Simulation summary

α-cristobalite SiO2(101) with 4.9 single silanols per nm², C atom (in a molecule with no bond to the surface; bonded to H, 2 C and Ru; one of 5 alike) of intact adsorbed (2,4-dimethylpentadienyl)(ethylcyclopentadienyl)ruthenium, coverage 0.61 per nm² by PBEsol ΔSCF on r2SCAN+rVV10 geometries (remark: its lab check passed, but had no case like this) -> EB(C 1s) (adsorbate-free surface E_vac = 0, calibrated to one experimental line) 290.30 eV
gaseous Ir(EtCp)(C2H4)2, name: (ethylcyclopentadienyl)bis(ethylene)iridium by r2SCAN-D4//ωB97X-D3(BJ) (remark: not checked against measurements) -> IP_vert 7.24 eV, ionization energy (adiabatic) 6.77 eV
(001)-oriented polar orthorhombic ZrO2 (space group Pca2_1) between short-circuited titanium-terminated TiN(111) electrodes, 8 cation layers thick, TiN (NaCl structure) strained to the film's in-plane lattice, single-domain state, abrupt interfaces, polarization zero at cubic fluorite by LDA on r2SCAN+rVV10 geometries (remark: not checked against measurements; a band edge is near the Fermi level in r2SCAN+rVV10, so carriers may spill into the film) -> out-of-plane electric field E_film (negative if opposed to the polarization P) -2.7 MV/cm
(10-14) MgCl2 surface, ligand transfer Cl* + Hacac → acac* + HCl, which hands acac to a top Mg atom (originally bonded to 5 Cl), surface unit cell of 1.56 nm² by HSE06-D3(BJ)//r2SCAN+rVV10 (remark: not checked against measurements; includes a rearrangement after desorption) -> desorption energy of the product molecule -0.33 eV